Simulation summary

interstitial O near the interface of amorphous SiO2 on amorphous InGaZnO4, 1.1 Å into the amorphous InGaZnO4 from interface 2, bonded to 3 In at charge +2, bonded to 1 Ga + 2 Zn at charge -2; HSE06 (remark: one site in one model; shallow levels aren't counted; the defect moves or rebonds away from this site); preferred charge state for a Fermi level at the valence band top of amorphous InGaZnO$_4$: 2 e; q at E$_F$ = E$_{CBM}$ of amorphous InGaZnO$_4$: -2 e